Simulation summary

HSE06 run on H_i point defect near the interface of a-Al2O3 on a-InGa3Zn2O8, depth of 2.4 Å in amorphous Al2O3 from interface 2, 1 O neighbor(s) in charge state +1, 2 Al neighbor(s) in charge state -1 (remark: one site in one model; one charge is only metastable; this method missed its lab check; includes rebonding) finished: Franck–Condon (vertical) transition level from charge 0 to +1, above Ev of a-InGa3Zn2O8 = 0.46 eV, energy gained by relaxing the defect in charge state +1 from the geometry of charge state 0 = 5.36 eV, mass-weighted displacement ΔQ between charge states +1 and 0 = 6.4 amu^½ Å
HSE06 run on an O vacancy near the interface of amorphous HfO2 on amorphous InGa3Zn2O8, 2.6 Å into the amorphous InGa3Zn2O8 from interface 2, at a site bonded to 1 Ga + 1 In + 1 Zn (remark: one site in one model; one charge is only metastable; the glass itself may hold the carrier; not converged with the cell's size; a lower structure may be missing; this method missed its lab check; includes rebonding) finished: Franck–Condon (vertical) transition level from charge +1 to +2, above Ev of a-InGa3Zn2O8 = 1.87 eV, energy gained by relaxing the defect in charge state +2 from the geometry of charge state +1 = 1.72 eV, mass-weighted displacement ΔQ between charge states +2 and +1 = 17.7 amu^½ Å